crystal, symmetry, system, theory, remark, result
Al4Pd3AgMg2, "P1, #1", -, r2SCAN meta-GGA, -, mean interatomic distance between palladium and its 11 nearest neighbouring atoms 2.817 Å
Co2Fe2Mn3 (0001), "R-3m, #166", 13.9 Å thin film, r2SCAN meta-GGA, -, surface energy 2.47 J m⁻²
rutile vanadium(IV) oxide (110), "P42/mnm, #136", 6.4 Å thin film, HSE06 hybrid DFT, -, ionization energy 7.12 eV
Na3Ba3As2Bi (10-10), "P-62m, #189", 14.2 Å thin film, DFT (PBEsol), -, surface energy 0.54 J m⁻²
PtPd5, C2/m, "(010) surface, 16.5 Å film", DFT (PBEsol), -, work function 5.01 eV
rock-salt TiC, Fm-3m, "Gd substituting for Ti, 1 in 16", HSE06 hybrid DFT, doubtful: it includes the strain energy of another functional's geometry, energy of substitution 4.73 eV
MgGa2Te4, I-42m, -, r2SCAN+rVV10, doubtful: it includes the strain energy of another functional's geometry, formation energy per atom -0.55 eV per atom
Cd2GeSe4, I-42m, -, DFT (PBEsol), -, formation energy per atom -0.42 eV per atom
RuB2, Pmmn, "Lu substituting for Ru, 1 in 8", PET-MAD-S 1.6 (machine-learned potential), -, energy of substitution 1.92 eV
NiRu4V3 (100), "I4/mmm, #139", 8.4 Å thin film, r2SCAN meta-GGA, -, surface energy 2.75 J m⁻²
211 MAX phase AlNb2C, -, "iron-on-niobium substitution (Fe_Nb), 1 of 16 replaced", r2SCAN meta-GGA, -, a-axis lattice constant 3.095 Å; cell length c 13.90 Å; average of the 3 shortest interatomic distances from the doping site 2.110 Å; ΔV_atom/V_atom -0.984 %
RuCs4O4, "C2/m, #12", -, MACE-MPA-0 (machine-learned potential), -, bulk modulus B 24 GPa
In4GaTe3Se2, R3m, "(010) surface, 4.2 Å film", DFT-LDA, doubtful, density of electronic states g(E) within roughly 0.2 eV on either side of the Fermi level 0.062 states/eV per atom
Pd9Te17N, "R3m, #160", -, HISS, -, density of electronic states g(E) within roughly 0.4 eV on either side of the Fermi level 0.356 states/eV per atom
Fe4Cr3VTa8, "P4/mmm, #123", -, r2SCAN meta-GGA, -, density of electronic states g(E) within roughly 0.4 eV on either side of the Fermi level 0.733 states/eV per atom; degree of spin polarisation around EF 2.77 %; maximum site-projected spin moment 1.509 μ_B
Rb2Au6SnSi, R3m, -, SevenNet-0 (machine-learned potential), doubtful: the cell is unstable against strain in DFT, modulus of rigidity (Hill average) 8.37 GPa; VRH Young's modulus 23.59 GPa; C11 69.77 GPa; C12 40.70 GPa; C13 31.58 GPa; C33 50.95 GPa
YLaCa2 (110), "P4mm, #99", 10.5 Å thin film, HSE12s+SOC, doubtful: it includes the strain energy of another functional's geometry, surface energy 0.63 J m⁻²
Sn4RhLa2 (010), "Amm2, #38", 11.5 Å thin film, DFT (PBEsol), doubtful: the cell's symmetry or starting geometry may have kept it from a lower structure, density of electronic states g(E) within roughly 0.2 eV on either side of the Fermi level 0.767 states/eV per atom
Cu2CaSrAs2, "P-3m1, #164", "neutral antisite copper on the arsenic sublattice (Cu_As), calculated in a cell of 24 atoms", r2SCAN meta-GGA, -, average outward breathing displacement of the defect's nearest neighbours 0.019 Å; greatest distance moved by any host atom 0.043 Å
GaAu2PdSc4, "R-3m, #166", "indium-on-gallium substitution (In_Ga), 1 of 4 replaced", r2SCAN meta-GGA, -, density of electronic states g(E) within roughly 0.4 eV on either side of the Fermi level 0.656 states/eV per atom
FeVO4 (iron orthovanadate), "Imma, #74", "arsenic-on-oxygen substitution (As_O) (next to 1 V), 1 of 16 replaced", r2SCAN meta-GGA, -, total magnetization of the cell 3 μ_B; maximum site-projected spin moment 3.900 μ_B
SnCu2Br6, "R-3, #148", "2D sheet, 4 monolayers", TM, -, electron affinity (EA) 5.22 eV
KCsO (001), "C2/m, #12", 20.3 Å thin film, HSE06 hybrid DFT, -, ionization energy 2.38 eV
Hf3Co2Ni4Si6, C2/m, "neutral Si vacancy (site 1 of 3), 45-atom cell", r2SCAN meta-GGA, -, density of electronic states g(E) within roughly 0.4 eV on either side of the Fermi level 0.443 states/eV per atom; degree of spin polarisation around EF -3.63 %; total magnetization of the cell 8.824 μ_B; maximum site-projected spin moment 1.072 μ_B